Calculated properties

| Compound | Symmetry | Case | Method | Remark | Result |
|---|---|---|---|---|---|
| InGa3PSb2As | Pmm2 | -1% uniaxial strain along [001] | M06-SX | - | calculated direct gap Eg,dir 0.594 eV |
| K2ScSbTe3S | Pm | +1.2% uniaxial strain along [001] | r2SCAN+D3(BJ)-ATM | - | ε∞ (isotropic average) 8.276; mean long-wavelength refractive index 2.877 |
| AlGa2P3 | C2221 | - | DFT-PBEsol | - | lowest zone-center optical phonon frequency (negative if imaginary) 94.28 1/cm; lattice thermal conductivity at 300 K, averaged over x, y and z 41.99 W/(m·K); isotopically pure lattice thermal conductivity κ_pure at 300 K, averaged over x, y and z 42.78 W/(m·K) |
| yttrium orthoaluminate (YAlO3) | P21/m | - | DFT (r2SCAN) | without LO-TO splitting | top zone-centre optical mode 784 1/cm |
| CuAu | R-3m | - | hybrid DFT (HSE06) | - | density of states within about 0.2 eV of the Fermi energy 0.245 states/eV per atom; Fermi-surface average of vF 13.59 10⁵ m/s; energy relative to the I41/amd phase 48.50 meV per atom |
| Hf2LaBaO6 | P4/mmm | - | DFT-PBEsol | - | mean atomic volume 14.1 Å³ per atom |
| Pt3Mo | Pm-3m | - | PET-OMat-S (machine-learned potential) | without LO-TO splitting | top zone-centre optical mode 160 1/cm |
| MgCd3S3Se | P3m1 | +2.4% biaxial strain in the (0001) plane | r2SCAN+D4 | - | ε∞ (isotropic average) 5.163; mean long-wavelength refractive index 2.272 |
| InGa2As2Sb | P3m1 | - | DFT (r2SCAN) | without LO-TO splitting | top zone-centre optical mode 246 1/cm |
| Sn3Si2C3 | Fmm2 | - | DFT (r2SCAN) | - | lowest zone-center optical phonon frequency (negative if imaginary) -101.3 1/cm |
| InLiNa2Br4Cl2 | P1 | - | TASK | - | hole effective mass (harmonic mean over directions) 3.777 m_e |
| ordered IrSi1.5Ge0.5 | Pm | - | DFT-PBEsol | - | bulk elastic modulus 175 GPa |
| TiAl3-type Pt3Ta | - | - | DFT (r2SCAN) | - | density of states within about 0.2 eV of the Fermi energy 0.356 states/eV per atom; Fermi-surface average of vF 5.641 10⁵ m/s |
| SbS | P-3m1 | applied [11-20]–[0001] shear of +0.75% | PET-OMat-S+D3(BJ) (machine-learned potential) | without LO-TO splitting | top zone-centre optical mode 264 1/cm |
| Sc2MgSiN4 | I-42m | - | DFT-PBEsol | without LO-TO splitting | top zone-centre optical mode 759 1/cm |
| potassium lanthanum sulfide (KLaS2) | R-3m | +1.5% [1-100] uniaxial strain | DFT-PBEsol | - | lowest zone-center optical phonon frequency (negative if imaginary) 92.88 1/cm; ε∞ (isotropic average) 4.849; mean long-wavelength refractive index 2.202 |
| GaIrTiSc | P4mm | - | DFT-PBEsol | - | Debye temperature ΘD from the average sound velocity 338.1 K |
| In4Rh3 | R-3m | - | MACE-MPA-0 (machine-learned potential) | - | shear modulus (VRH average) 47.71 GPa; Young's modulus E in the Hill approximation 124.5 GPa; elastic stiffness constant C11 179.0 GPa; elastic stiffness constant C12 80.87 GPa; elastic stiffness constant C13 64.78 GPa; elastic stiffness constant C33 180.7 GPa |
| InSc2CdN | P4/mmm | - | hybrid DFT (HSE06) | without LO-TO splitting | top zone-centre optical mode 361 1/cm |
| CoRhFeSi | F-43m | +2% [001] uniaxial strain | rev-vdW-DF2 | - | net magnetization 1.15 μB/atom |
| SnHfSc | P4/nmm | - | PET-OMat-S (machine-learned potential) | - | shear modulus (VRH average) 33.18 GPa; Young's modulus E in the Hill approximation 87.08 GPa; elastic stiffness constant C11 95.70 GPa; elastic stiffness constant C12 69.28 GPa; elastic stiffness constant C13 52.24 GPa; elastic stiffness constant C33 166.5 GPa |
| PbFe2Ca3O9 | P-3m1 | - | DFT (r2SCAN) | - | net magnetization 0.40 μB/atom |
| Rh7Nb | Fm-3m | - | DFT (r2SCAN) | - | calculated band-gap energy 0.00 eV |
| Ti2ZrNi | P4/mmm | - | WC | - | density of states within about 0.2 eV of the Fermi energy 0.987 states/eV per atom; Fermi-surface average of vF 2.682 10⁵ m/s |